Formula & System & Method & ΔEf [eV per atom] \\
\hline
TaMo3S8 & two-dimensional crystal & MACE-MPA-0 (machine-learned potential) & -0.9 \\